Calculated properties

Task: estimate the SOGGA11 result for ScZr3N (Pm-3m).
Answer: DOS near E_F (about ±0.2 eV) 0.976 states/eV per atom